| crystal | symmetry | case | theory | remark | computed largest gap near E_F [eV] | computed HOMO-LUMO energy gap ΔE_HL [eV] |
|---|---|---|---|---|---|---|
| W3MoS2Se6 | P3m1 | neutral O interstitial, 36-atom cell | HSE06@PBE | - | 1.046 | 1.046 |
| tetragonal InKTe₂ | I4/mcm, No. 140 | neutral Te vacancy, 32-atom cell | PBE0@PBE | - | 2.116 | 2.116 |
| Li5Cl4Br | I4/mmm | neutral Li vacancy (next to 6 Cl), 50-atom cell | r2SCAN meta-GGA | doubtful: the moment doesn't fit the electron count, so bands are partly filled on this k-mesh | 6.890 | 0.000 |
| orthorhombic LiC | Immm, No. 71 | - | r2SCAN meta-GGA | - | 3.638 | 3.638 |